fivefold-coordinated site on GaF₃(011̄2), ligand transfer F* + Al(C2H5)3 → C2H5* + AlF(C2H5)2, which hands C2H5 to a top Ga atom (originally bonded to 5 F), simulation cell with a 2.01 nm² cross-section parallel to the surface by r2SCAN+rVV10 => length of the new C-Ga bond in the product 1.94 Å